FGaMnO5Sr2 [Pmmm] (shear strain of +3% between the [100] and [001] directions) was studied in PET-OMat-S (machine-learned potential) (remark: not the ground state), where its elastic strain energy equals 3.328 meV per atom and its shear stress equals 2.946 GPa.
Within DFT (LDA), ordered Sc0.8In0.2N [R-3m] (uniaxial strain ∥ [11-20]: -1%) is found to have an elastic strain energy of 1.458 meV per atom and a uniaxial stress (+ tensile, − compressive) of -3.996 GPa.
β-tridymite silica [P63/mmc] (+0.8% (10-10) biaxial strain) was studied in non-SCC DFTB (tight binding), where its elastic strain energy equals 1.564 meV per atom and its mean in-plane normal stress in the tension-positive convention equals 1.931 GPa.
OPb6 [P-31c] (-1% (0001) biaxial strain) was studied in DFT-PBEsol (remark: doubtful), where its elastic strain energy equals 0.875 meV per atom.
Within GFN1-xTB (tight binding), WMoS3Se [P3m1] (-0.8% biaxial strain in the (0001) plane) (remark: doubtful: it relaxed to a cell whose proportions differ from the given one's by over 8%) is found to have an elastic strain energy of 1.483 meV per atom and a mean in-plane normal stress in the tension-positive convention of -1.692 GPa.
CuAlSiSe4 [I-4] (-1.5% biaxial strain in the (001) plane) was studied in DFT-PBE, where its elastic strain energy equals 2.085 meV per atom and its mean in-plane normal stress in the tension-positive convention equals -1.007 GPa.
Hf2Si8TiW [C222] (shear strain of +1.12% between the [001] and [100] directions) was studied in PET-OMAD-S (machine-learned potential), where its elastic strain energy equals 0.534 meV per atom and its shear stress equals 1.081 GPa.
Within SevenNet-l3i5 (machine-learned potential), cadmium selenate [Cmcm] (uniaxial strain ∥ [100]: +1.5%) is found to have an elastic strain energy of 0.862 meV per atom and a uniaxial stress (+ tensile, − compressive) of 1.200 GPa.
Within PET-OMAD-S (machine-learned potential), a sheet of GeBiSbTe4 (+1% biaxial strain in its plane) is found to have an elastic strain energy of 1.108 meV per atom and an average in-plane stress (tensile positive) of 0.771 N/m.
NiSi2 [Fm-3m] (+1% biaxial strain in the (001) plane) was studied in GFN1-xTB (tight binding), where its elastic strain energy equals -0.044 meV per atom and its mean in-plane normal stress in the tension-positive convention equals 0.073 GPa.
CaLiSb [P4/nmm] (+2% (001) biaxial strain) was studied in PET-OMat-S+D3(BJ) (machine-learned potential), where its elastic strain energy equals 4.434 meV per atom and its mean in-plane normal stress in the tension-positive convention equals 1.421 GPa.
AlGa2InO6 [R3] (+2% strain along the [0001] axis, no transverse cell relaxation) was studied in DFT-PBE, where its elastic strain energy equals 2.999 meV per atom and its uniaxial stress (+ tensile, − compressive) equals 5.499 GPa.
AlGaIn2N4 [Cm] (uniaxial strain ∥ [100]: +0.75%) was studied in GFN1-xTB (tight binding), where its elastic strain energy equals 0.139 meV per atom and its uniaxial stress (+ tensile, − compressive) equals 0.744 GPa.
Within PET-OMAD-S (machine-learned potential), CuPt-ordered In0.5Al0.5P (-4.5% (0001) biaxial strain) is found to have an elastic strain energy of 45.85 meV per atom and a mean in-plane normal stress in the tension-positive convention of -7.589 GPa.
Ga2In2SSe3 [P3m1] (uniaxial strain ∥ [11-20]: -3%) was studied in PBE+D3(BJ), where its elastic strain energy equals 5.359 meV per atom and its uniaxial stress (+ tensile, − compressive) equals -2.254 GPa.
Within PET-OMAD-S (machine-learned potential), zinc hexafluorostannate [Pm] (-1.5% (100) biaxial strain) is found to have an elastic strain energy of 2.383 meV per atom and a mean in-plane normal stress in the tension-positive convention of -1.967 GPa.